Q: What does r²SCAN give for Co$_3$AgC (Pm-3m) (remark: doubtful; without LO-TO splitting)?
A: The maximum zone-center phonon frequency (no LO-TO splitting) is 620 cm^-1.